First-principles data

O9Sc2Y4 in C2/m by DFT-HSE06 => computed min. direct gap 5.53 eV